amorphous Al₂O₃ with 7.2 OH groups/nm², surface O atom (bonded to H and Al; accepting an H bond from O; 0.5 Å below the surface's top heavy atom)
functional: r²SCAN on r²SCAN+rVV10 geometries
remark: one small patch, and a learned potential made the glass; the surface is metastable, as it has a lower form
Bader charge on O in the ground state: -1.44 e
q_Bader(O) with the core hole (hole charge included): -0.81 e

β-Si₃N₄ (0001) with surface densities of 6.0 nm⁻² for NH₂ and 6.0 nm⁻² for NH, O atom (in CO; bonded to C; accepting an H bond from N) of reacted CO (turned into CH2NO (with NH2 from the slab, on Si)), adsorption density 0.67 nm⁻²
functional: r²SCAN on r²SCAN+rVV10 geometries
remark: other products may be lower
Bader charge on O in the ground state: -1.22 e

bare monoclinic HfO2(-111), O atom (bonded to C, and to Hf of the surface; O-C 1.17 Å, O-surface Hf 2.48 Å; one of 2 alike) of intact adsorbed Mo(CO)6, coverage 0.76 per nm²
functional: r²SCAN on r²SCAN+rVV10 geometries
Bader charge on O in the ground state: -1.24 e
q_Bader(O) with the core hole (hole charge included): -0.76 e
adsorbate Bader electron gain in the core-hole state (overstates charge transfer): 0.15
initial-state O 1s CLS range over like atoms (max − min): 0.11 eV

bixbyite In2O3 in Ia-3, vacancy of In next to a vacancy of O, charge -1, on the In site with 6 O at 2.13 to 2.23 Å
functional: DFT (r2SCAN)
Bader atomic charge at a single O site (distance to defect centre: 3.3 Å): -1.28 e
mean Bader charge on 2 O atoms at 3.5 Å from the defect centre: -1.27 e
Bader atomic charge at a single In site (distance to defect centre: 3.5 Å): 1.94 e
Bader atomic charge at a single O site (distance to defect centre: 3.6 Å): -1.27 e
Bader atomic charge at a single In site (distance to defect centre: 3.6 Å): 1.93 e
Bader atomic charge at a single In site (distance to defect centre: 4.0 Å): 1.93 e